Formula; Space group; System; lab value; Method; Remark; Result
Hf4Mn; I4/m; using the Ta4Mn cell parameters; -; DFT (LDA); -; computed electronic band gap 0.00 eV
BaZn2Si; R3m; -; -; BEEF-vdW; -; "DOS within ~0.2 eV of EF 0.476 states/eV per atom; mean Fermi velocity ⟨vF⟩ 3.641 10⁵ m/s"
4H-silicon carbide; P6_3mc; +1.2% shear deformation between [1-100] and [0001]; unstrained SiC (cubic, F-43m): smallest direct gap 6.0 eV (300 K); DFT-r2SCAN; -; computed lowest direct bandgap 3.780 eV
Ti3Sn; Pm-3m; +2.25% shear strain between [110] and [001]; -; DFT (LDA); doubtful; mean Fermi velocity ⟨vF⟩ 1.989 10⁵ m/s